Computed values

Within r²SCAN+U+rVV10, rhombohedral CrI₃ in #148 (remark: without LO-TO splitting) is found to have a highest Γ-point phonon frequency of 252 cm^-1. monoclinic CrSbO₅ in #15 was studied in r²SCAN+U (remark: without LO-TO splitting), where its highest Γ-point phonon frequency equals 926 cm^-1. LaAuO3 in P21/m was studied in r²SCAN (remark: without LO-TO splitting), where its highest Γ-point phonon frequency equals 627 cm^-1. Within r²SCAN, Y2Pd2O5 in P42/m (remark: without LO-TO splitting) is found to have a highest Γ-point phonon frequency of 619 cm^-1. C15 Laves phase BaRh₂ was studied in r²SCAN (remark: without LO-TO splitting), where its highest Γ-point phonon frequency equals 181 cm^-1. orthorhombic K(NH₃)₂NH₂ in #20 was studied in r²SCAN+rVV10 (remark: without LO-TO splitting), where its highest Γ-point phonon frequency equals 3475 cm^-1. Within r²SCAN, orthorhombic Ba₂PdH₄ in #62 (remark: without LO-TO splitting) is found to have a highest Γ-point phonon frequency of 1343 cm^-1. Within r²SCAN+rVV10, monoclinic C₄H₁₀N₂O₁₀Zn in #15 (remark: without LO-TO splitting) is found to have a highest Γ-point phonon frequency of 3371 cm^-1. kuksite (Pb₃Zn₃(TeO₆)(PO₄)₂) was studied in r²SCAN (remark: without LO-TO splitting), where its highest Γ-point phonon frequency equals 1063 cm^-1. triclinic Ca(H₂SO₄)₂(HSO₄)₂ in #2 was studied in r²SCAN+rVV10 (remark: without LO-TO splitting), where its highest Γ-point phonon frequency equals 3227 cm^-1. Within r²SCAN, Pb3TiO5 in P21 (remark: without LO-TO splitting) is found to have a highest Γ-point phonon frequency of 767 cm^-1. trigonal RbMgScBr₆ in #163 was studied in r²SCAN+rVV10 (remark: without LO-TO splitting), where its highest Γ-point phonon frequency equals 320 cm^-1. LaCu2Sn2 in P4/nmm was studied in r²SCAN (remark: has imaginary modes; without LO-TO splitting), where its highest Γ-point phonon frequency equals 205 cm^-1. Within r²SCAN, monoclinic BaBiO(BO₃) in #12 (remark: without LO-TO splitting) is found to have a highest Γ-point phonon frequency of 1285 cm^-1. monoclinic Mn₂Fe(PO₄)₃ in #15 was studied in r²SCAN+U (remark: without LO-TO splitting), where its highest Γ-point phonon frequency equals 1210 cm^-1. Within r²SCAN+U, Sr2NiMoO6 in I4/m (remark: without LO-TO splitting) is found to have a highest Γ-point phonon frequency of 819 cm^-1.